formula; space group; method; result
RhAu2Zn2; Cmmm; DFT (r2SCAN); "Rh 4d orbital occupancy per atom 8.8; normalized first moment of the occupied Rh 4d projected density of states about E_F -2.24 eV; Au 5d orbital occupancy per atom 9.8; normalized first moment of the occupied Au 5d projected density of states about E_F -4.54 eV; Zn 3d orbital occupancy per atom 10; normalized first moment of the occupied Zn 3d projected density of states about E_F -7.34 eV"
Ti2MnCo3; Cmmm; DFT (r2SCAN); "nearest-neighbour Ti–Co distance 2.52 angstrom; nearest-neighbour Mn–Co distance 2.55 angstrom"
Hf2GeAs; P4/mmm; DFT (r2SCAN); E_form -0.91 eV atom⁻¹
BaSrPd2In2; P-3m1; DFT (r2SCAN); "stiffness matrix element C11 73.9 GPa; stiffness matrix element C12 69.7 GPa; stiffness matrix element C13 35.1 GPa; stiffness matrix element C33 35.8 GPa; stiffness matrix element C44 12.3 GPa; stiffness matrix element C14 1.8 GPa"
KBPO4F; Cc; DFT (r2SCAN); "m_e* (3° from c*) 0.54 m0; effective mass m_n* for electrons 3° away from the a axis 0.58 m0; m_e* along b 0.59 m0"
Ti6C2O; P42/mnm; DFT (r2SCAN); "Fermi-level DOS projected onto Ti 3d orbitals (per eV per Ti atom) 0.68; Fermi-level DOS projected onto C 2p orbitals (per eV per C atom) 0.057; Fermi-level DOS projected onto O 2p orbitals (per eV per O atom) 0.037"
C3H5N9O3; P21; r²SCAN+rVV10; "E_hull 467 meV/atom; cohesive energy 4.36 eV atom⁻¹; volumetric mass density 1.87 g/cm³"
Ba2ScAlTe5; Cmc21; r²SCAN+rVV10; "electron effective mass along the a axis 0.28 m0; m_e* along c 0.80 m0; m_e* along b 1.8 m0"
Ba5Au6; Cmmm; DFT (r2SCAN); "average partial charge on barium by Bader partitioning 1.26 e; average partial charge on gold by Bader partitioning -1.05 e"
PtAsO4; I41md; DFT (r2SCAN); "nearest-neighbour As–O distance 1.88 angstrom; nearest-neighbour Pt–O distance 2.01 angstrom"
ScMgZn; P-62m; DFT (r2SCAN); "stiffness matrix element C11 115 GPa; stiffness matrix element C12 26.2 GPa; stiffness matrix element C13 59.1 GPa; stiffness matrix element C33 72.0 GPa; stiffness matrix element C44 69.8 GPa"
GeTe2; Fdd2; r²SCAN+rVV10; "average Bader volume of Ge 19.9 Å³; average Bader volume of Te 43.9 Å³"